Simulation summary

- NH2/H-terminated AlN(10-10) (one NH2 on each surface Al, one H on each surface N), band of the C-H stretch of CH3 bonded to N (mixed with the antisymmetric C-H stretch of CH3 bonded to N; the 2nd highest in wavenumber of 3 such; one mode per cell) at the reacting site after the step N-H* + Hf(NMe2)4 → N-Hf(NMe2)3* + HNMe2, cell covering 0.9 square nanometres: DFT (PBEsol) (remark: not checked against measurements; the product may have lower forms; rough, from few k-points) in-plane infrared intensity Ix + Iy per cell 27 km/mol
- glassy In2O3, In atom (neighbours O at 2.07, 2.09, 2.17, 2.18 and 2.30 Å; nearest metal In at 3.14 Å; 5.12 Å from the defect) at an O vacancy holding one H (charge 0; as H on metal; the missing O was bonded to 3 In; nearest metals In at 1.6 Å, In at 2.1 Å, In at 2.4 Å, In at 3.1 Å and In at 3.8 Å): r2SCAN meta-GGA (remark: a learned potential made the glass; this form is never the stable one in HSE06) s-orbital spin population in the atom's PAW sphere 0.004 electrons, α minus β p-electron population in the atom's PAW sphere 0.002 electrons, d component of the site-projected spin magnetisation (PAW sphere) 0.001 electrons
- the gas-phase oxidative addition Pt(CH2CHCH2)2 + Si2H6 → Pt(CH2CHCH2)2(SiH3)2: PW6B95-D3(BJ)//ωB97X-D3(BJ) (remark: the same calculation in ωB97M-V missed its lab check on transition metals' reaction enthalpies) ΔH_rxn at 298 K -64.3 kJ mol⁻¹
- Zn-Zr co-doped wurtzite GaN with 16.7% Zn and 16.7% Zr on the cation sites, (0001) film, 0% epitaxial strain, one Ga32Zn8Zr8N48 SQS supercell: r2SCAN+rVV10 volume per cation 24.09 Å³, lattice parameter ratio c/a 1.596, mean wurtzite internal parameter u 0.3826, average in-plane normal stress, (σ1 + σ2)/2, tension positive 0.0 GPa